Calculated properties

r²SCAN predicts that ordered Zr1.5Ti0.5Ge (space group Fmm2) has a volume per atom of 19.1 Å³ per atom.